Calculations on NaLiCaBr4 (space group Imma) with r²SCAN+rVV10 yield a mh* along a of 0.72 mₑ, a c-axis hole effective mass of 4.2 mₑ and a hole effective mass along the b axis of 28 mₑ.
With r2SCAN meta-GGA, we obtain for Ba2Pd (space group Pnma) a maximum ρλ over the transport axes of 63.9 ×10⁻¹⁶ Ω m².
Calculations on Ca2Rh3AuSn4 (space group P-4m2) with r2SCAN meta-GGA yield a C_abs/V of a small sphere in water (400–700 nm) of 31 μm²/μm³ and a C_abs/V of a small sphere in water (700–1350 nm) of 5.4 μm²/μm³.
With r2SCAN meta-GGA, we obtain for the 193Ir Mössbauer effect in Sc2MnIr3Si4 (space group P-4m2) a mean isomer shift δ with respect to metallic iridium of 1.10 mm/s.